At the r²SCAN level, Sc4SbTe3 (P2/c) (remark: doubtful: it includes the strain energy of another functional's geometry) shows a formation energy of -1.25 eV/atom.
According to AM05, Y3Zn2Ga (P-3m1) (remark: doubtful: it includes the strain energy of another functional's geometry) has a formation energy of -0.45 eV/atom.
According to GGA-PBEsol, Cs2KIrO6 (Fm-3m) has a formation energy of -1.11 eV/atom.
At the rev-vdW-DF2 level, SnS (tin monosulfide) (Pmn21) shows a formation energy of -0.57 eV/atom. Experimentally, SnS (Pnma) has a formation enthalpy of -100 kJ/mol (298 K).
At the HSE level, Tl4WO5 (I4) shows a formation energy of -1.24 eV/atom.
At the AM05 level, AuPd2AgSn2 (P3m1) shows a formation energy of -0.28 eV/atom.
According to DFT-LDA, K2TeCl4I2 (I4/mmm) has a formation energy of -1.31 eV/atom.
At the GGA-PBEsol level, TiCu2Zn (P4/mmm) shows a formation energy of -0.10 eV/atom.
At the rMS-RPBEl level, Fe4CuAl5 (P4/mmm) (remark: doubtful: it includes the strain energy of another functional's geometry) shows a formation energy of -0.29 eV/atom.
According to r²SCAN, Sr2AsBr (R-3m) has a formation energy of -1.90 eV/atom.
At the r2SCAN+rVV10 level, Fe2Au5Si (Pbam) (remark: not the ground state) shows a formation energy of 0.16 eV/atom.
At the GGA-PBEsol level, LaBiS (P4/nmm) shows a formation energy of -1.52 eV/atom.
According to rev-vdW-DF2, Hf3SSeTe4 (P3m1) has a formation energy of -1.04 eV/atom.
At the GGA-PBEsol level, SrAu3Ge (P4/nmm) shows a formation energy of -0.52 eV/atom.
At the DFT-LDA level, PdNi2InSb (P3m1) (remark: doubtful: it includes the strain energy of another functional's geometry) shows a formation energy of -0.28 eV/atom.
At the GGA-PBEsol level, In2Al6As7Sb (P3m1) shows a formation energy of -0.30 eV/atom.